the gas-phase abstraction Ti(N(CH3)2)2Cl2 + H → Ti(CH3NCH2)(N(CH3)2)Cl2 + H2
functional: transition-state theory with Eckart tunneling on PBE0-D3(BJ)//ωB97X-D3(BJ)
remark: not checked against measurements
log₁₀[k∞(100 °C)/(cm³ molec⁻¹ s⁻¹)]: -11.5
log₁₀[k∞(200 °C)/(cm³ molec⁻¹ s⁻¹)]: -11.3
log₁₀[k∞(300 °C)/(cm³ molec⁻¹ s⁻¹)]: -11.2
log₁₀[k∞(400 °C)/(cm³ molec⁻¹ s⁻¹)]: -11.1

Fd-3m diamond containing 5.5×10²¹ cm⁻³ of substitutional N (3.12% of all C sites), ordered array of charge-neutral dopants, undoped r2SCAN cell parameters, dopant point group 3m
functional: r²SCAN
remark: not checked against measurements
average distance from N to its nearest neighbors: 1.611 Å
distance from N to its closest neighboring atom: 1.476 Å
d_max(N–NN): 2.015 Å
off-centre displacement of nitrogen: 0.23 Å
total spin moment per impurity: 1 Bohr magnetons
average bond length of the replaced host atom before doping: 1.541 Å

amorphous InGaZnO4 with 6.9 OH/nm², loss peak (mostly the bend of OH bonded to Hf and In) in the infrared difference spectrum (after less before, reacting groups only, field normal to the surface, 20 cm-1 line width) of the step O-H* + O-HfCl3* → (O)2HfCl2* + HCl (earlier: HfCl4 binds at O-H and loses Cl as HCl), in-plane cell area of 1.2 nm²
functional: r2SCAN+rVV10
remark: such values missed their lab check in r2SCAN+rVV10; one small patch, and a learned potential made the glass; the product may have lower forms
ν̃_harm: 1147 cm-1

Mn solute at the fcc Ir Σ3 (112)[1-10] STGB, substitutional solute on the Ir site, 1.38 atoms nm⁻²
functional: r2SCAN + Landauer transport
remark: this method missed its lab check on pure metals' clean boundaries; what a magnetic solute adds depends strongly on the functional; may not be converged
solute-induced increase in specific grain boundary resistance: 0.072 fΩ m²
RA product: 0.646 fΩ m²
mean electron reflectance: 56.3 %
Landauer G/A: 0.8715 ×10¹⁵ S/m²

lone Ti adatom at a square-microfaceted A step on Al(111)
functional: transition-state theory on PBEsol with r2SCAN+rVV10's prefactor
remark: the same calculation in r2SCAN+rVV10 missed its lab check on barriers; the adatom is metastable, as it's lower once it enters or rearranges the surface
hopping rate per path along the step edge, at its foot, at 25 °C: 3.7e+06 s⁻¹
hopping rate per path along the step edge, at its foot, at 100 °C: 6e+07 s⁻¹
hopping rate per path along the step edge, at its foot, at 250 °C: 1.5e+09 s⁻¹
hopping rate per path along the step edge, at its foot, at 400 °C: 8.7e+09 s⁻¹

gas-phase oxidative-addition pathway from Ru(C6H6) + SiHCl3 to RuH(SiCl3)(C6H6)
functional: PW6B95-D3(BJ)//ωB97X-D3(BJ) (ωB97X-V for some structures)
remark: the same calculation in ωB97M-V missed its lab check on transition metals' reaction enthalpies; an atom bridges the metal and another atom in the product
ΔrH(298 K): -245.5 kJ mol⁻¹

O vacancy with added F near the interface of monoclinic HfO2(001) on amorphous SiO2, distance from interface 1 into the amorphous SiO2: 2.0 Å
functional: HSE06
remark: one site in one model; the passivant doesn't stay bonded at the defect
net spin polarization N↑ − N↓ in charge state 0: 1 Bohr magnetons
d(F–Si), shortest bond of the F atom, q = 0: 1.742 Å
partial charge of the fluorine atom from intrinsic atomic orbitals, charge state 0: -0.52 e
maximum on-site spin moment from Hirshfeld partitioning, on Si, charge state 0: 0.65 Bohr magnetons

TiN in Fm-3m, No. 225, freestanding 1.06 nm (100) film, 5 layers of atoms, upper face decorated with ordered hydrogen adatoms (5.6 nm⁻²), J ∥ [011], T = 300 K
functional: RPBE on rescaled r2SCAN geometries
remark: not checked against measurements
ballistic Landauer conductance per width: 15.4 G₀/nm
ballistic conductance normalised to cross-sectional area: 1.12 ×10¹⁵ S/m²
conductance per unit cross section relative to bulk in the ballistic limit: 0.910
relative conductivity σ/σ_bulk (constant-τ approximation, same τ for both): 0.817
ballistic conductance normalised by that of the bare film for the same transport direction: 0.888

beta-Si3N4, Rh_i, charge +2, spin 1/2, about Ci symmetry, nucleus: N with 3 Si at 1.75 to 1.76 Å and 1 Rh at 2.49 Å, 2.49 Å from the atom with the most spin, mean of 2 alike
functional: HSE06
nitrogen-14 hyperfine interaction tensor eigenvalue closest to zero: 10.8 MHz
¹⁴N principal hyperfine coupling constant (middle by magnitude): 10.9 MHz
principal ¹⁴N hyperfine coupling constant of largest magnitude: 27.0 MHz
core spin-polarisation contribution to the ¹⁴N Fermi contact term: -5.03 MHz

monoclinic HfO2, Pd_Hf, charge -1, spin 1/2, about C1 symmetry, nucleus: Pd with 6 O at 1.97 to 2.24 Å, part of the defect and with the most spin
functional: DD-PBE0 on HSE06 geometries
remark: transition-metal guests' couplings missed their lab check; the orbital term is left out, and may be large
b(¹⁰⁵Pd) [A∥ = a + 2b]: -38.0 MHz

bare Pd(111), F atom (in F2N; bonded to N; one of 2 alike) of reacted NF3 (split into F2N (on Pd) and F (on Pd)), coverage 0.95 per nm²
functional: r2SCAN ΔSCF on r2SCAN+rVV10 geometries
remark: not checked against measurements; other products may be lower
F 1s binding energy shift relative to F bonded to N in gas-phase NF3 (work function of the adsorbate-free surface added): -4.72 eV
F 1s BE shift, initial-state part (adsorbate-free surface WF added, reference: F bonded to N in gas-phase NF3): -0.83 eV
F 1s BE shift due to final-state effects, referenced to F bound to N in NF3 vapor (WF of the adsorbate-free surface added to the BE): -3.89 eV

Ga2O3 in the amorphous phase, Ga atom (with a share of the trapped electrons; neighbours O at 1.88, 1.97, 2.08 and 2.08 Å; nearest metal Ga at 2.54 Å; 1.65 Å from the defect) at an O vacancy (charge 0; the missing O was bonded to 3 Ga; nearest metals Ga at 1.4 Å, Ga at 1.7 Å, Ga at 2.3 Å, Ga at 3.0 Å and Ga at 3.6 Å)
functional: r²SCAN
remark: such values missed their lab check; a learned potential made the glass
gallium-71 quadrupolar coupling C_Q: -27.2 MHz
asymmetry parameter η of the electric field gradient tensor: 0.18